DFT results

* ZnTiO3 (010) surface (Cmc21), 6.8 Å film: r2SCAN+rVV10 CBM depth below vacuum 4.04 eV
* MgVN2 (10-10) surface (R-3m), 5.0 Å film: r2SCAN density of states within about 0.2 eV of the Fermi energy 0.170 states/eV per atom, degree of spin polarisation around E_F 34.01 %, maximum atom-resolved spin moment 1.012 μB
* Fe4Pt2Pd3 (C2/m): HSE06 magnetic moment 1.65 μ_B/atom
* CaTa2O6 (C2/m): r2SCAN a-axis lattice constant 9.977 angstrom, length of lattice vector b 3.817 angstrom, cell parameter along the c axis 7.241 angstrom
* TiPdAl (P63/mmc): PBEsol density of states within about 0.4 eV of the Fermi energy 0.697 states/eV per atom
* HfZrMo (I4mm), (100) surface, 6.7 Å film: r2SCAN+SOC density of states within about 0.2 eV of the Fermi energy 1.378 states/eV per atom
* CrPd5Te (P4/mmm), neutral vacancy on the Te sublattice, 28-atom cell, from the pure elements: r2SCAN (remark: not the ground state) formation enthalpy 2.71 eV
* Hf4GeSi (I422), neutral vacancy on the Hf sublattice, 24-atom cell: vdW-DF-cx density of states within about 0.4 eV of the Fermi energy 0.692 states/eV per atom
* TiTaAlN (11-20) surface (P-6m2), 7.5 Å film: HSE12s+SOC calculated band-gap energy 0.00 eV
* seligmannite CuPbAsS3, neutral vacancy on the As sublattice (site 2 of 2), 24-atom cell: HSE06 (remark: doubtful: the moment doesn't fit the electron count, so bands are partly filled on this k-mesh) calculated widest gap in the density of states around E_F 1.227 eV, calculated HOMO-LUMO gap 0.000 eV, total magnetic moment per cell 1.999 μB, maximum atom-resolved spin moment 0.375 μB; vs lab value: undoped CuPbAsS3 (orthorhombic, Pmn21): band gap = 1.31 eV
* ScAg2InO4 (10-10) surface (P-3m1), 8.4 Å film: HSE12s ionisation energy 6.16 eV
* As2S2O (C2): LDA average electron effective mass 0.37 mₑ